Formula, Symmetry, Case, Method, Result
Ni₄Pt₄Co, I4/mmm, -, EAM (force field), average volume per atom 12 Å3/atom
ordered In₀.₅Al₀.₅As₀.₅Sb₀.₅, R3m, "Ge_Al, 1 in 7", r2SCAN meta-GGA, energy of substitution 1.6 eV